Computed values

[HSE06@PBE] InTeI, Sb_Te center in a sheet, 12.5% Sb: calculated widest gap near the Fermi level = 1.533 eV, calculated gap between filled and empty levels = 0.862 eV, largest spin moment on one atom = 0.182 μB
[PET-OMat-S+D3(BJ) (machine-learned potential)] ordered SnSe₁.₂₅S₀.₇₅ (space group No. 8), nanosheet, 1 layer: cleavage energy = 0.34 J/m²
[PBEsol] Si₂CGe (space group No. 156): lattice constant a = 3.417 Å, lattice constant c = 5.926 Å, density = 3.902 g/cm³, mean distance to the nearest neighbour = 2.032 Å, shortest distance between two atoms = 1.908 Å
[MACE-MPA-0+D3(BJ) (machine-learned potential)] Sb8S6TeSe5 (space group Pm): bulk modulus = 28 GPa
[PBE] Ru₃Pt (space group No. 221), (111)-oriented surface, 4.4 Å film: density of states within about 0.2 eV of the Fermi level = 1.510 states/eV per atom
[PBE] ScHfCu₂ (space group No. 123), (110)-oriented surface, 6.8 Å film: calculated band gap = 0.00 eV
[PBE+U] Rb2NaCoF6 (space group Fm-3m): largest spin moment on one atom = 3.248 μB
[r²SCAN] ordered Zr₀.₅Ti₀.₅Si₂ (space group No. 13): volume = 15.3 Å³ per atom
[PBE+D3(BJ)] zirconium diselenide (space group No. 194), nanosheet, 2 layers: mean distance to the nearest neighbour = 2.708 Å, height between the outermost atoms = 9.785 Å, mean spacing of the layers = 6.399 Å
[HSE06] 2H beta-gallium selenide, nanosheet, 3 layers: electron affinity = 3.71 eV [measured: GaSe (phase not stated): electron affinity 3.35 eV]
[HSE06@PBE] SnGeSeTe (space group No. 160), (11-20)-oriented surface, 8.4 Å film: calculated band gap = 0.97 eV
[PBEsol+D3] Mg₂ZnS₃ (space group No. 164), Au_Zn center, 1 in 4: calculated gap between filled and empty levels = 0.000 eV
[RPBE] SrAl₄ (space group No. 139), (100)-oriented surface, 6.7 Å film (remark: doubtful): density of states within about 0.2 eV of the Fermi level = 0.575 states/eV per atom
[PBE+D3(BJ)] ordered In₀.₇₅Ga₀.₂₅As (space group No. 38): volume = 27.1 Å³ per atom
[PBE] CuMnSe₂ (space group No. 166), (11-20)-oriented surface, 3.7 Å film: density of states within about 0.2 eV of the Fermi level = 0.336 states/eV per atom, spin polarisation near the Fermi level = 99.99 %, largest spin moment on one atom = 3.730 μB
[WC] Ge₃SSeTe (space group No. 156), (11-20)-oriented surface, 7.9 Å film: ionization potential = 4.72 eV